Simulation summary

At the DFT-PBEsol level, Ba$_{2}$FeNbO$_{6}$ [P4/mmm] (+1.5% isotropic strain within the (001) plane) shows a relative change in the (001) interplanar spacing of -1.452 %.

According to DFT-PBE, TaSiC$_{2}$ [P3m1] (+2.25% axial strain in the [0001] direction) has a unit cell dimension a of 3.202 Å, a cell length c of 17.03 Å, a ρ of 7.676 g/cm^3, a mean nearest-neighbour distance of 1.979 Å, a d$_{min}$(Si–first shell) of 1.924 Å and a longest center-to-vertex distance in the Si coordination polyhedron of 2.009 Å.

At the DFT (LDA) level, 4H-Ge (+3% isotropic strain within the (10$\bar{1}$0) plane) (remark: without LO-TO splitting) shows a highest-frequency Γ mode without LO–TO splitting of 284 cm⁻¹. Experimentally, unstrained Ge (diamond, Fd-3m) has a highest zone-centre phonon of 300.6 cm⁻¹ (Raman).

According to GFN1-xTB (tight binding), Ga2AlP3 [I-4m2] (+2% biaxial strain in the (110) plane, other dimensions held) has a total energy per atom referenced to zero strain of 8.181 meV atom⁻¹ and a mean in-plane stress σ$_{∥}$ (positive = tensile) of 2.837 GPa.

At the optB88-vdW level, Zr$_{3}$ScN [Cmcm] (remark: doubtful: it includes the strain energy of another functional's geometry) shows an enthalpy of formation of -0.88 eV atom⁻¹.

At the DFT-PBEsol level, Sr$_{2}$CrSnO$_{6}$ [Fm$\bar{3}$m] shows a magnetization M of 0.20 μ_B/atom.

At the rev-vdW-DF2 level, CsSnBrI$_{2}$ perovskite [P4/mmm] (-0.75% isotropic strain within the (001) plane) shows a mean in-plane stress σ$_{∥}$ (positive = tensile) of -0.351 GPa.

At the DFT-PBEsol level, Ga2AlAsSb2 [Imm2] (+3% shear strain between [001] and [100]) (remark: doubtful: the gap is so narrow that the bands may be crossed or inverted) shows a calculated lowest direct bandgap of 0.054 eV.

At the DFT-r2SCAN level, Ti2GaAl [Cmmm] (+1.5% biaxial strain in the (100) plane, other dimensions held) shows a mean density of states in a window of roughly ±0.2 eV centred on E$_{F}$ of 0.729 states/eV per atom and an avg. Fermi velocity v$_{F}$ of 3.686 10⁵ m/s.

According to DFT-PBEsol, AgCu$_{2}$Al [R3m] has a mean density of states in a window of roughly ±0.2 eV centred on E$_{F}$ of 0.271 states/eV per atom.

At the optB88-vdW level, YSc$_{2}$In$_{2}$N$_{5}$ [Imm2] (-1% isotropic strain within the (001) plane) shows a reciprocal of the direction-averaged inverse hole effective mass of 0.397 m₀.

At the DFT-PBEsol level, ordered Hf$_{0.5}$Zr$_{0.5}$O$_{2}$ [P2$_{1}$/m] (-0.8% isotropic strain within the (001) plane) shows a V/N of 10.8 A^3/atom.